DFT results

At the r2SCAN molecular dynamics level, a PKA on the O sublattice of InGaZnO₄ (layered, Ga/Zn-ordered structure, axes b < a < c, bonded to 3 In and 1 Zn, 182-atom cell at 0 K, kicked along [0.54 -0.85 1], 38° from pointing at a bonded neighbour, on a line that passes 0.7 Å from the O atom 4.7 Å ahead) (remark: this method missed its lab check in oxides; may be off, as a trajectory didn't conserve energy well) shows a threshold displacement energy for any permanent damage of 18.0 eV and a displacement threshold Td for generating any Frenkel pair of 18.0 eV.